Calculated properties

Formula & Case & Theory & Remark & Result \\
\hline
amorphous In-Ga-Zn oxide (In:Ga:Zn = 1:2:1) & In atom (neighbours O at 2.05, 2.17, 2.26 and 2.31 Å; H at 1.75 Å; nearest metal Ga at 2.92 Å; 1.75 Å from the defect) at an O vacancy holding one H (charge -1; as H on metal; the missing O was bonded to 2 In and 1 Ga; nearest metals Zn at 1.6 Å, Ga at 1.7 Å, In at 2.3 Å, In at 2.5 Å and In at 3.7 Å) & r2SCAN ΔSCF & not checked against measurements; a learned potential made the glass; metals trap two of the electrons, and in HSE06 such forms are almost never as stable as charge +1; without the cell's charged background, about 0.2 eV higher per unit of positive charge & In 3d core-level binding energy shift relative to the In average in the defect-free film -0.03 eV \\
non-crystalline InGaZnO$_{4}$ formed by cooling at 3 kelvin per picosecond & nearest metal to an H on metal at an O vacancy holding two H (charge 0) & HSE06 ΔSCF on r2SCAN geometries & not checked against measurements; a learned potential made the glass; some sites include a lasting rearrangement of the glass & In 3d XPS binding-energy shift from the element's average in the defect-free film (mean over 7 In-occupied sites) 0.05 eV; min. ΔBE(In 3d) (7 In sites, vs. mean In BE of the defect-free film) -0.32 eV \\
amorphous In-Ga-Zn-O (In:Ga:Zn = 5:1:6) & In atom (with a share of the trapped electrons; neighbours O at 2.10, 2.13, 2.22 and 2.27 Å; nearest metal Zn at 2.84 Å; 2.43 Å from the defect) at an O vacancy holding one H (charge -1; as H on metal; the missing O was bonded to 1 In and 2 Zn; nearest metals Zn at 1.9 Å, Zn at 2.0 Å, In at 2.4 Å, In at 2.7 Å and Zn at 2.8 Å) & LAK ΔSCF on r2SCAN geometries & not checked against measurements; a learned potential made the glass; metals trap two of the electrons, and in HSE06 such forms are almost never as stable as charge +1; without the cell's charged background, about 0.2 eV higher per unit of positive charge & In 3d core-level binding energy shift relative to the In average in the defect-free film -0.11 eV \\
amorphous In-Ga-Zn-O (In:Ga:Zn = 1:1:2) & metal with a share of the trapped electrons at interstitial H (charge -1; with two electrons trapped on metals) & HSE06 ΔSCF on r2SCAN geometries & not checked against measurements; a learned potential made the glass; without the cell's charged background, about 0.2 eV higher per unit of positive charge; most sites may ionize in a larger cell; some sites aren't minima in HSE06; most sites include a lasting rearrangement of the glass; most sites are probably less stable than at charge +1 & In 3d XPS binding-energy shift from the element's average in the defect-free film (mean over 29 In-occupied sites) -0.59 eV; min. ΔBE(In 3d) (29 In sites, vs. mean In BE of the defect-free film) -1.40 eV; XPS binding-energy shift of In 3d from the indium average in the defect-free film (highest value among 29 sites where the probed atom is In) 0.01 eV; In 3d ⟨ΔE$_{b}$⟩ over the 9 sites with bonds to 3 O (zero at the mean In binding energy of the film without defects) -0.45 eV; In 3d ⟨ΔE$_{b}$⟩ over the 14 sites with bonds to 4 O (zero at the mean In binding energy of the film without defects) -0.60 eV; In 3d ⟨ΔE$_{b}$⟩ over the 5 sites with bonds to 5 O (zero at the mean In binding energy of the film without defects) -0.77 eV \\
a-In$_{2}$O$_{3}$ & In atom (neighbours O at 2.16, 2.19, 2.21, 2.24 and 2.36 Å; H at 1.94 Å; nearest metal In at 2.96 Å; 1.94 Å from the defect) at interstitial H (charge -1; as H on metal; nearest metals In at 1.9 Å, In at 2.1 Å, In at 2.9 Å, In at 3.3 Å and In at 3.4 Å) & r2SCAN ΔSCF & not checked against measurements; a learned potential made the glass; usually not the lowest form at this charge; without the cell's charged background, about 0.2 eV higher per unit of positive charge & In 3d core-level binding energy shift relative to the In average in the defect-free film -0.02 eV \\
amorphous In-Ga-Zn-O (In:Ga:Zn = 4:1:1) & In atom (with a share of the trapped electrons; neighbours O at 2.10, 2.16, 2.21 and 2.27 Å; nearest metal Ga at 2.73 Å; 1.8 Å from the defect) at an O vacancy (charge 0; the missing O was bonded to 2 In and 1 Ga; nearest metals Ga at 1.6 Å, In at 1.8 Å, In at 2.5 Å, In at 3.3 Å and In at 3.5 Å) & r2SCAN ΔSCF & not checked against measurements; a learned potential made the glass & In 3d core-level binding energy shift relative to the In average in the defect-free film -0.18 eV \\
indium zinc oxide (amorphous, 2 In per 1 Zn) & In atom (with a share of the trapped electrons; neighbours O at 2.09, 2.16, 2.25 and 2.28 Å; nearest metal In at 2.84 Å; 1.96 Å from the defect) at an O vacancy (charge 0; the missing O was bonded to 4 In; nearest metals In at 1.4 Å, In at 2.0 Å, In at 2.4 Å, In at 2.8 Å and Zn at 3.7 Å) & r2SCAN ΔSCF & not checked against measurements; a learned potential made the glass & In 3d core-level binding energy shift relative to the In average in the defect-free film -0.09 eV \\
amorphous In-Ga oxide (In:Ga = 1:2) & In atom (with a share of the trapped electrons; neighbours O at 2.15, 2.21, 2.28 and 2.63 Å; nearest metal In at 2.77 Å; 3.51 Å from the defect) at interstitial H (charge -1; as a hydroxyl; nearest metals Ga at 2.4 Å, Ga at 2.4 Å, Ga at 2.5 Å, Ga at 2.7 Å and In at 2.9 Å) & HSE06 ΔSCF on r2SCAN geometries & not checked against measurements; a learned potential made the glass; metals trap two of the electrons, and in HSE06 such forms are almost never as stable as charge +1; includes a lasting rearrangement of the glass; without the cell's charged background, about 0.2 eV higher per unit of positive charge & In 3d core-level binding energy shift relative to the In average in the defect-free film -0.39 eV \\
amorphous In-Ga oxide (In:Ga = 2:1) & In atom (with a share of the trapped electrons; neighbours O at 2.15, 2.16, 2.21, 2.29 and 2.50 Å; nearest metal In at 3.01 Å; 2.0 Å from the defect) at an O vacancy (charge 0; the missing O was bonded to 3 In and 1 Ga; nearest metals In at 2.0 Å, In at 2.1 Å, In at 2.1 Å, Ga at 2.3 Å and Ga at 4.0 Å) & HSE06 ΔSCF on r2SCAN geometries & not checked against measurements; a learned potential made the glass; it may ionize in a larger cell & In 3d core-level binding energy shift relative to the In average in the defect-free film -0.87 eV \\
indium zinc oxide (amorphous, 1 In per 3 Zn) & In atom (with a share of the trapped electrons; neighbours O at 2.15, 2.18, 2.33 and 2.50 Å; H at 2.40 Å; nearest metal Zn at 2.94 Å; 1.75 Å from the defect) at an O vacancy holding one H (charge -1; as H on metal; the missing O was bonded to 1 In and 3 Zn; nearest metals In at 1.7 Å, Zn at 1.9 Å, Zn at 2.0 Å, Zn at 2.2 Å and Zn at 3.1 Å) & r2SCAN ΔSCF & not checked against measurements; a learned potential made the glass; it may ionize in a larger cell; metals trap two of the electrons, and in HSE06 such forms are almost never as stable as charge +1; without the cell's charged background, about 0.2 eV higher per unit of positive charge & In 3d core-level binding energy shift relative to the In average in the defect-free film -0.52 eV \\
indium gallium oxide (amorphous, 1 In per 1 Ga) & In atom (with a share of the trapped electrons; neighbours O at 2.08, 2.16, 2.18 and 2.40 Å; nearest metal Ga at 2.95 Å; 1.98 Å from the defect) at an O vacancy (charge 0; the missing O was bonded to 2 In and 1 Ga; nearest metals Ga at 1.6 Å, In at 2.0 Å, In at 2.3 Å, In at 3.6 Å and In at 3.7 Å) & r2SCAN ΔSCF & not checked against measurements; a learned potential made the glass & In 3d core-level binding energy shift relative to the In average in the defect-free film 0.15 eV \\
indium gallium oxide (amorphous, 1 In per 5 Ga) & In atom (with a share of the trapped electrons; neighbours O at 2.15, 2.17, 2.19 and 2.44 Å; H at 1.89 Å; nearest metal Ga at 2.66 Å; 1.74 Å from the defect) at an O vacancy holding one H (charge -1; as H on metal; the missing O was bonded to 1 In and 2 Ga; nearest metals Ga at 1.6 Å, In at 1.7 Å, Ga at 2.2 Å, Ga at 3.3 Å and In at 3.4 Å) & LAK ΔSCF on r2SCAN geometries & not checked against measurements; a learned potential made the glass; metals trap two of the electrons, and in HSE06 such forms are almost never as stable as charge +1; includes a lasting rearrangement of the glass; without the cell's charged background, about 0.2 eV higher per unit of positive charge & In 3d core-level binding energy shift relative to the In average in the defect-free film -0.59 eV \\
indium zinc oxide (amorphous, 5 In per 1 Zn) & In atom (with a share of the trapped electrons; neighbours O at 2.11, 2.17, 2.24, 2.26 and 2.34 Å; nearest metal In at 2.91 Å; 2.42 Å from the defect) at an O vacancy holding one H (charge -1; as H on metal; the missing O was bonded to 4 In; nearest metals In at 2.0 Å, In at 2.2 Å, In at 2.3 Å, In at 2.4 Å and Zn at 3.3 Å) & HSE06 ΔSCF on r2SCAN geometries & not checked against measurements; a learned potential made the glass; it may ionize in a larger cell; metals trap two of the electrons, and in HSE06 such forms are almost never as stable as charge +1; without the cell's charged background, about 0.2 eV higher per unit of positive charge & In 3d core-level binding energy shift relative to the In average in the defect-free film -0.49 eV \\
amorphous In-Ga-Zn oxide (In:Ga:Zn = 2:3:1) & In atom (with a share of the trapped electrons; neighbours O at 2.06, 2.14 and 2.15 Å; nearest metal In at 2.84 Å; 1.44 Å from the defect) at an O vacancy (charge 0; the missing O was bonded to 3 In; nearest metals In at 1.4 Å, In at 2.1 Å, In at 2.2 Å, Ga at 3.1 Å and Zn at 3.3 Å) & HSE06 ΔSCF on r2SCAN geometries & not checked against measurements; a learned potential made the glass & In 3d core-level binding energy shift relative to the In average in the defect-free film -0.57 eV \\
a-HfO$_{2}$ on a-InGaZn$_{4}$O$_{7}$ & In atom (bonded to 5 O at 2.07 to 2.25 Å; 3.3 Å from the defect's centre; 0.6 Å into the amorphous InGaZn4O7 from the interface) at an O vacancy (charge 0; 2.0 Å into the amorphous InGaZn4O7 from the interface) in a stack & r2SCAN ΔSCF on HSE06 geometries & atoms' shifts narrowly missed their lab check; one small model of the interface; includes a wider rearrangement of the stack; atoms move off their sites & In 3d binding energy shift relative to the average inside the defect-free amorphous InGaZn$_{4}$O$_{7}$ 0.29 eV \\
amorphous In-Ga-Zn-O (In:Ga:Zn = 2:1:3) & In atom (with a share of the trapped electrons; neighbours O at 2.12, 2.18 and 2.23 Å; nearest metal In at 3.05 Å; 3.04 Å from the defect) at an O vacancy holding one H (charge -1; as H on metal; the missing O was bonded to 2 In and 2 Zn; nearest metals Zn at 1.8 Å, Zn at 1.9 Å, In at 2.4 Å, In at 3.1 Å and Zn at 3.5 Å) & LAK ΔSCF on r2SCAN geometries & not checked against measurements; a learned potential made the glass; the structure isn't a minimum in HSE06; it may ionize in a larger cell; metals trap two of the electrons, and in HSE06 such forms are almost never as stable as charge +1; without the cell's charged background, about 0.2 eV higher per unit of positive charge & In 3d core-level binding energy shift relative to the In average in the defect-free film -0.44 eV \\